Calculated properties

Task: estimate the r2SCAN with HSE06 band edges result for half-Heusler YPdBi (F-43m, cubic).
Answer: p-type pinning energy E_pin(p) − E_VBM -1.57 eV and depth of the n-type pinning level below E_C -0.61 eV

Task: estimate the DFT (r2SCAN) result for B on Al's site in wurtzite AlN (P63mc).
Answer: E(+/0) - E_VBM 0.04 eV

Task: estimate the r2SCAN with HSE06 band edges result for N_S in tetragonal Cu2S (growth conditions giving the lowest defect formation energy).
Answer: formation energy ΔE_f with the Fermi level at the center of the bandgap 3.12 eV

Task: estimate the r2SCAN with HSE06 band edges result for Fe_Zn in S3 Sr2 Zn1 (Pnma, orthorhombic).
Answer: 300 K emission peak width (FWHM) for capture of a CBM electron by the +1 charge state 0.39 eV

Q: What does DFT (r2SCAN) give for the (001) surface of B19 VPt (Pmma) (ending in Pt over V)?
A: The perpendicular relaxation of the outermost platinum atoms away from the slab's central plane is -0.11 Å.

Q: What does r2SCAN+rVV10 with HSE06 band edges give for Vac_Se in As1 Bi1 Se3 (R3m, rhombohedral) (site 3a: 0 0 0.82) (remark: further charges may be stable)?
A: The E(2+/0) - E_VBM is 0.71 eV and the E_CBM - E(2+/0) is 0.06 eV.

Task: estimate the DFT (r2SCAN) result for CoP (Pnma).
Answer: first-neighbor distance r(Co–P) 2.19 Å

Task: estimate the DFT (r2SCAN) result for the (11-1) surface of ScNb2O6 (P21/c) (ending in 3 O over Sc2Nb4O6).
Answer: isotropic part of the surface stress tensor (positive for tension) 2.7 N/m